Simulation summary

## α-AlF3(11-20), reaction Al* + 3 F* + 2 HI(g) → Al vacancy + AlFI2(g) + 2 HF(g) at a top Al atom (originally bonded to 5 F), 1.39 nm² cell
HSE06-D3(BJ)//r2SCAN+rVV10 results
remark: r2SCAN+rVV10 missed its lab check on which materials etch
overall reaction energy per atom removed: 4.32 eV